Simulation summary

When the Ca-Ca pair (Ca_Hf–Ca_Hf) in baddeleyite-type HfO2 is calculated with HSE06 hybrid DFT (remark: the host may rearrange around Ca_Hf–Ca_Hf(-2); the host may rearrange around Ca_Hf(0)), the binding energy (positive if they attract) (Ca_Hf(-2) + Ca_Hf(0) → Ca_Hf–Ca_Hf(-2)) is 0.91 eV.